Calculated properties

With HSE06, we obtain for PbCN2 in Pnma a calculated electronic band gap of 2.56 eV.

Calculations on YPd2Be3 in P6/mmm with PBEsol yield a net magnetization of 0.00 μ_B/atom.

Calculations on LuZnAlC2 in P3m1 with r2SCAN+rVV10 yield a calculated lowest direct bandgap of 1.89 eV.

With r²SCAN, we obtain for CoNi3N in Pm-3m an average volume per atom of 10.2 A^3/atom.